Computed values

When an O vacancy near the interface of orthorhombic Hf0.5Zr0.5O2(100) on amorphous SiO2 (4.5 Å into the orthorhombic Hf0.5Zr0.5O2 from interface 2, at a site bonded to 1 Hf + 2 Zr) is calculated with DFT-HSE06 (remark: one site in one model), the net spin moment (charge state 0) is 0.00 μB and the shortest distance across the vacancy, Hf-Zr (charge state 0) is 3.44 Å.
We ran DFT-HSE06 on Cu on In's site in free-standing monolayer InSe (remark: such sites, shapes and spins missed their lab check) and found that its net spin moment (charge -2) is 0.0 μB, its distance from the Cu atom to its nearest neighbour, Se (charge -2) is 2.49 Å and its Bader charge of the Cu atom (charge -2) is 0.23 e.
We ran DFT-HSE06 on H_i in the interfacial region of SiO2 on Si(111) (0.1 Å deep in the amorphous SiO2 measured from interface #2, number of Si bonds 2 for charge +1 e and 1 for charge -1 e) (remark: one site in one model) and found that its net spin moment (charge state -1) is 0.00 μB, its length of the H atom's shortest bond, to Si (charge state -1) is 1.502 Å and its intrinsic atomic orbital (IAO) charge of the H atom (charge state -1) is -0.15 e.
When an O vacancy with added H near the interface of SiO2 on the polar faces of GaN (a-SiO2/GaN(0001) Ga-face, interface 1, 0.7 Å into the a-SiO2) is calculated with DFT-HSE06 (remark: one site in one model), the net spin moment (charge state -1) is 0.00 μB, the length of the H atom's shortest bond, to Ga (charge state -1) is 1.545 Å and the intrinsic atomic orbital (IAO) charge of the H atom (charge state -1) is -0.11 e.
We ran DFT-HSE06 on an N vacancy near the interface of SiO2 on Si3N4 (1.1 Å into the amorphous Si3N4 from interface 2, at a site bonded to 3 Si) (remark: one site in one model; the defect moves or rebonds away from this site) and found that its net spin moment (charge state +1) is 0.00 μB and its shortest distance across the vacancy, Si-Si (charge state +1) is 2.77 Å.
When O vacancy with 2 added H atoms near the amorphous Al2O3/amorphous InGa3Zn2O8 interface (d_int = 0.4 Å (in a-Al2O3, from interface #2)) is calculated with DFT-HSE06 (remark: one site in one model), the net spin moment (charge state +1) is 1 μB and the largest Hirshfeld spin of one atom, on H (charge state +1) is 0.23 μB.
We ran DFT-HSE06 on V_O–Cl complex near the a-Al2O3/a-InGaZnO4 interface (d_int = 0.4 Å (in a-Al2O3, from interface #2)) (remark: one site in one model) and found that its net spin moment (charge state +1) is 0.00 μB, its length of the Cl atom's shortest bond, to Al (charge state +1) is 2.194 Å and its intrinsic atomic orbital (IAO) charge of the Cl atom (charge state +1) is -0.07 e.
When V_O–N complex near the a-Al2O3/a-In3GaZn2O8 interface (d_int = 2.6 Å (in a-In3GaZn2O8, from interface #1)) is calculated with DFT-HSE06 (remark: one site in one model), the net spin moment (charge state +2) is 1 μB, the length of the N atom's shortest bond, to O (charge state +2) is 1.349 Å, the intrinsic atomic orbital (IAO) charge of the N atom (charge state +2) is -0.27 e and the largest Hirshfeld spin of one atom, on N (charge state +2) is 0.69 μB.
When hydrogen atom replacing tellurium in a free-standing 2H-MoTe2 monolayer is calculated with DFT-HSE06 (remark: such sites, shapes and spins missed their lab check), the net spin moment (charge -1) is 2 μB, the distance from the H atom to its nearest neighbour, Mo (charge -1) is 2.06 Å and the Bader charge of the H atom (charge -1) is -0.43 e.
When an adatom of H on free-standing monolayer antimonene (buckled honeycomb) is calculated with DFT-HSE06 (remark: such sites, shapes and spins missed their lab check), the net spin moment (charge +1) is 0.0 μB, the distance from the H atom to its nearest neighbour, Sb (charge +1) is 1.70 Å, the height of the H atom above the sheet's outer atomic plane (charge +1) is 0.90 Å, the Bader charge of the H atom (charge +1) is -0.25 e, the net spin moment (charge 0) is 1 μB and the distance from the H atom to its nearest neighbour, Sb (charge 0) is 1.73 Å.
When an O vacancy near the interface of Hf0.5Zr0.5O2/SiO2 on Si(001) (Si-coordinated site (CN = 2) in a-SiO2, d = 2.2 Å from interface 1, upper Si(001) face in contact with SiO2) is calculated with DFT-HSE06 (remark: one site in one model), the net spin moment (charge state +2) is 0.00 μB and the shortest distance across the vacancy, Si-Si (charge state +2) is 4.00 Å.
We ran DFT-HSE06 on an O vacancy with added 2 H near the interface of amorphous Al2O3 on β-Ga2O3(-201) (d_int = 1.1 Å (in a-Al2O3, from interface #1)) (remark: one site in one model) and found that its net spin moment (charge state +2) is 0.00 μB.
We ran DFT-HSE06 on H_i in the interfacial region of GeO2 on Ge(001) (2.4 Å deep in the amorphous GeO2 measured from interface #1, number of O bonds 1 for charge +1 e and 1 for charge -1 e) (remark: one site in one model; the H stays a proton, with its electrons on the stack's own atoms) and found that its net spin moment (charge state -1) is 0.00 μB, its length of the H atom's shortest bond, to O (charge state -1) is 0.963 Å and its intrinsic atomic orbital (IAO) charge of the H atom (charge state -1) is 0.41 e.
We ran DFT-HSE06 on V_N near the Si3N4/Al0.25Ga0.75N interface on the polar faces of Al0.25Ga0.75N (0.8 Å into the Al0.25Ga0.75N from interface 2 (N-face (000-1) Al0.25Ga0.75N against Si3N4), site bonded to 3 Ga + 1 Si) (remark: one site in one model) and found that its net spin moment (charge state 0) is 1 μB, its shortest distance across the vacancy, Si-Ga (charge state 0) is 2.62 Å and its largest Hirshfeld spin of one atom, on Ga (charge state 0) is 0.20 μB.
When one Ar atom on free-standing monolayer 1H-WS2 with two S vacancies, one in each face and as close as they can be (at its physisorption site) is calculated with r2SCAN+rVV10, the net spin moment is 0.00 μB.
We ran DFT-HSE06 on Si on Hf's site near the interface of HfO2 on Si(001) (depth 4.1 Å in a-HfO2 from interface 2, the lower face of Si(001), with 7 O nearest neighbours) (remark: one site in one model) and found that its net spin moment (charge state 0) is 0.00 μB, its length of the Si atom's shortest bond, to O (charge state 0) is 1.574 Å and its intrinsic atomic orbital (IAO) charge of the Si atom (charge state 0) is 1.75 e.
When an O vacancy near the interface of SiO2 on the polar faces of 4H-SiC (d = 3.1 Å into a-SiO2 from interface 1, 4H-SiC(0001) Si face / a-SiO2, 2 Si nearest neighbors) is calculated with DFT-HSE06 (remark: one site in one model), the net spin moment (charge state 0) is 0.00 μB and the shortest distance across the vacancy, Si-Si (charge state 0) is 2.48 Å.
We ran HSE06+D3(BJ) on an O vacancy near the interface of amorphous HfO2 on single-layer WSe2 (layer: amorphous HfO2, distance from interface 2: 1.5 Å, bonded atoms: 3 Hf) (remark: one site in one model) and found that its net spin moment (charge state 0) is 0.00 μB and its shortest distance across the vacancy, Hf-Hf (charge state 0) is 3.17 Å.
We ran DFT-HSE06 on S-substitutional C in freestanding ML GaS (remark: such sites, shapes and spins missed their lab check) and found that its net spin moment (charge +2) is 0.0 μB, its distance from the C atom to its nearest neighbour, Ga (charge +2) is 1.94 Å, its Bader charge of the C atom (charge +2) is -1.51 e, its net spin moment (charge +1) is 1 μB, its distance from the C atom to its nearest neighbour, Ga (charge +1) is 1.92 Å and its Bader charge of the C atom (charge +1) is -1.50 e.
We ran DFT-HSE06 on V_O with NH added, near the amorphous HfO2/amorphous In2O3 interface (d_int = 0.6 Å (in a-In2O3, from interface #1)) (remark: one site in one model) and found that its net spin moment (charge state +1) is 1 μB and its largest Hirshfeld spin of one atom, on O (charge state +1) is 0.63 μB.
When an S vacancy with added 2 F near the interface of amorphous SiO2 on monolayer MoS2 (1L-MoS2 side of interface 1, defect-interface separation 1.5 Å) is calculated with HSE06+D3(BJ) (remark: one site in one model), the net spin moment (charge state +2) is 0.00 μB.
When one C atom on free-standing monolayer h-BN with a single B vacancy (where it lands) is calculated with RPBE-D3(0) on r2SCAN+rVV10 geometries, the net spin moment is 1 μB.
When one Br atom on free-standing monolayer h-BN with a divacancy (where the atom lands) is calculated with HSE06-D3(BJ) on r2SCAN+rVV10 geometries (remark: bonds of the sheet break open), the net spin moment is 1 μB and the calculated gap between the filled and empty levels at Γ (in a periodic sheet of 70 atoms) is 2.68 eV.
When Hf adsorbed on free-standing single-layer 2H-WSe2 is calculated with DFT-HSE06 (remark: the same atoms are lower as another defect; such sites, shapes and spins missed their lab check), the net spin moment (charge +2) is 2 μB, the distance from the Hf atom to its nearest neighbour, Se (charge +2) is 2.57 Å, the height of the Hf atom above the sheet's outer atomic plane (charge +2) is 1.65 Å, the Bader charge of the Hf atom (charge +2) is 1.41 e, the net spin moment (charge +1) is 3 μB and the distance from the Hf atom to its nearest neighbour, Se (charge +1) is 2.65 Å.
We ran DFT-HSE06 on an O vacancy with added H and F near the interface of amorphous HfO2 on amorphous InGa3Zn2O8 (0.7 Å into the amorphous InGa3Zn2O8 from interface 1) (remark: one site in one model; the passivant doesn't stay bonded at the defect) and found that its net spin moment (charge state 0) is 0.00 μB.
When a Ga dangling bond (backed by three N) with added F near the interface of SiO2 on the polar faces of Al0.25Ga0.75N (site in Al0.25Ga0.75N, distance to interface 1 = 0.5 Å, Al0.25Ga0.75N(0001) metal face next to SiO2) is calculated with DFT-HSE06 (remark: one site in one model; the passivant doesn't stay bonded at the defect; the defect moves or rebonds away from this site), the net spin moment (charge state -2) is 0.00 μB, the length of the F atom's shortest bond, to Al (charge state -2) is 1.665 Å and the intrinsic atomic orbital (IAO) charge of the F atom (charge state -2) is -0.57 e.
When OH-for-Se substitution in a suspended 2H-MoSe2 monolayer is calculated with DFT-HSE06 (remark: the spin is unsure; such sites, shapes and spins missed their lab check), the net spin moment (charge -1) is 2 μB.
We ran DFT-HSE06 on Ga-substitutional Si in freestanding ML GaSe (remark: such sites, shapes and spins missed their lab check) and found that its net spin moment (charge +1) is 0.0 μB, its distance from the Si atom to its nearest neighbour, Se (charge +1) is 2.33 Å, its Bader charge of the Si atom (charge +1) is 1.43 e, its net spin moment (charge 0) is 1 μB, its distance from the Si atom to its nearest neighbour, Se (charge 0) is 2.36 Å and its Bader charge of the Si atom (charge 0) is 1.00 e.
When Sb-for-S substitution in a freestanding 1T-phase HfS2 monolayer is calculated with DFT-HSE06 (remark: such sites, shapes and spins missed their lab check), the net spin moment (charge +2) is 1 μB, the distance from the Sb atom to its nearest neighbour, S (charge +2) is 2.54 Å, the Bader charge of the Sb atom (charge +2) is 0.17 e, the net spin moment (charge +1) is 2 μB, the distance from the Sb atom to its nearest neighbour, Hf (charge +1) is 3.16 Å and the Bader charge of the Sb atom (charge +1) is -0.30 e.
We ran DFT-HSE06 on O vacancy with 2 added H atoms near the amorphous HfO2/amorphous InGaZnO4 interface (d_int = 6.3 Å (in a-InGaZnO4, from interface #1)) (remark: one site in one model; the passivant doesn't stay bonded at the defect) and found that its net spin moment (charge state +4) is 0.00 μB.
When a Si vacancy near the interface of pseudomorphic Si0.75Ge0.25 on Si(001) (3.4 Å into the Si from interface 1, at a site bonded to 4 Si) is calculated with DFT-HSE06 (remark: one site in one model), the net spin moment (charge state +1) is 1 μB, the shortest distance across the vacancy, Si-Si (charge state +1) is 3.62 Å and the largest Hirshfeld spin of one atom, on Si (charge state +1) is 0.46 μB.
When interstitial Ni inside the layer in free-standing monolayer 1T-PtSe2 is calculated with DFT-HSE06 (remark: the spin is unsure; such sites, shapes and spins missed their lab check), the net spin moment (charge -1) is 3 μB.